First-principles data

Calculations on rhombohedral BaTiO$_3$ in R3m, #160 (-3.6% uniaxial strain parallel to [1$\bar{1}$00]) with optB88-vdW yield a theoretical minimum direct energy gap of 3.026 eV. Experimentally, unstrained BaTiO3 (tetragonal, P4mm) has a smallest direct gap of 3.05 eV (single crystal, 298 K, from k^2 extrapolation, optical absorption edge).
With LDA, we obtain for ScGe$_2$SbTe$_5$ in P3m1, #156 (-0.8% uniaxial strain parallel to [1$\bar{1}$00]) a theoretical minimum direct energy gap of 0.394 eV.
With PW91, we obtain for InScN2 in P3m1 a theoretical minimum direct energy gap of 1.519 eV.
Calculations on In4P3As in Cm (+1% biaxial strain in the (001) plane) with HSE06@PBE yield a theoretical minimum direct energy gap of 0.883 eV.
Calculations on S in P3$_1$21, #152 with WC yield a theoretical minimum direct energy gap of 2.223 eV.
With GGA-PBEsol, we obtain for an isolated sheet of ZrNBr (biaxial in-plane strain ε = -2%) a theoretical minimum direct energy gap of 1.987 eV.
Calculations on YLuTa2O8 in P2 (+2.4% biaxial strain in the (010) plane) with HSE06@PBE yield a theoretical minimum direct energy gap of 6.257 eV.
Calculations on CsI in Pm$\bar{3}$m, #221 (fixed TlI cell) with GW (G0W0 from PBE) yield a theoretical minimum direct energy gap of 5.601 eV. Measurements on unstrained CsI (CsCl type, Pm-3m) find a band gap of 6.1 eV.
Calculations on AgLi$_2$F$_3$ in Immm, #71 (at 4.5 GPa) with PBE0@PBE yield a theoretical minimum direct energy gap of 5.391 eV.
Calculations on Na7LiB4O10 in P1 (+2% biaxial strain in the (001) plane, other dimensions held) with GGA-PBE yield a theoretical minimum direct energy gap of 3.571 eV.
Calculations on half-Heusler ZrCoBi (-0.5% uniaxial strain parallel to [001]) with GW (G0W0 from PBEsol) yield a theoretical minimum direct energy gap of 1.815 eV.
Calculations on Ge3N4 in I-43d (on the lattice of Zr3N4) with HSE06@PBE yield a theoretical minimum direct energy gap of 3.913 eV.
Calculations on Hf$_3$GeO$_8$ in Pmmm, #47 with GGA-PBEsol yield a theoretical minimum direct energy gap of 1.599 eV.
With r²SCAN, we obtain for ordered Zr$_{0.75}$Ti$_{0.25}$O$_2$ in I$\bar{4}$2m, #121 a theoretical minimum direct energy gap of 3.992 eV.
With mBJ, we obtain for CdZnTe2 in P-4m2 a theoretical minimum direct energy gap of 2.234 eV.
Calculations on BC$_2$N in P222$_1$, #17 with TPSS yield a theoretical minimum direct energy gap of 2.171 eV.
Calculations on an isolated sheet of InTaS$_2$Se$_2$ with HSE03 yield a theoretical minimum direct energy gap of 0.832 eV.
With HSE06@PBE, we obtain for CsCdClI$_2$ in Pmmm, #47 a theoretical minimum direct energy gap of 2.589 eV.
Calculations on BaAl$_2$SnO$_6$ in R32, #155 with HSE06@PBE yield a theoretical minimum direct energy gap of 1.720 eV.
Calculations on Sr$_2$PbHfO$_6$ in Pmm2, #25 with LDA yield a theoretical minimum direct energy gap of 1.146 eV.
Calculations on Cs$_2$Se$_3$ in Cmc2$_1$, #36 with PBE0@PBE yield a theoretical minimum direct energy gap of 2.223 eV.
Calculations on TiSiO$_4$ in Ima2, #46 (at 3 GPa) with HSE yield a theoretical minimum direct energy gap of 5.838 eV.
Calculations on HgMg2Se3 in P-3m1 with GGA-PBE (remark: doubtful: the gap is so narrow that the bands may be crossed or inverted) yield a theoretical minimum direct energy gap of 0.665 eV.
Calculations on Al2PAs in Pm (+1.6% uniaxial strain along [010], other dimensions held) with HSE06@PBE yield a theoretical minimum direct energy gap of 2.046 eV.